Calculated properties

[r2SCAN] monoclinic HfO2 (P21/c), P_O defect, on the O site with 3 Hf neighbours at a mean 2.08 Å, net spin 0 μB at charge +7 and 1 μB at charge +6 (remark: it has rearranged away from the named sites; one charge is never the lowest (negative U); an unsure charge correction; the host also self-traps holes; such barriers missed their lab check, and real ones can be far lower): classical capture barrier from the configuration-coordinate curves (hole capture at charge +6) = 0.01 eV, Marcus capture barrier (hole capture at charge +6) = 0.00 eV